| Formula | Symmetry | System | Theory | Remark | Isotropic ²⁹Si hyperfine parameter A_iso [MHz] | A_dip(²⁹Si) (A∥ = A_iso + 2A_dip) [MHz] |
|---|---|---|---|---|---|---|
| 4H-SiC | P63mc | S on C's site next to a vacancy of Si, 4H polytype, charge 0, spin 1, on the hexagonal site of C and the hexagonal site of Si, about Cs symmetry, nucleus: Si with 4 C at 1.82 to 1.92 Å, 3.69 Å from the atom with the most spin, mean of 2 alike | PBEsol on HSE06 geometries | the isotropic part lacks core polarization | 7.72 | -0.46 |
| diamond cubic Si | Fd-3m | S_{Si}–N_{i}, charge 0, spin 1/2, about Cs symmetry, nucleus: Si with 1 S at 2.30 Å and 3 Si at 2.34 to 2.35 Å, 3.9 Å from the atom with the most spin | r2SCAN on HSE06 geometries | the cell is far too small for this state; the isotropic part lacks core polarization | -24.7 | -6.85 |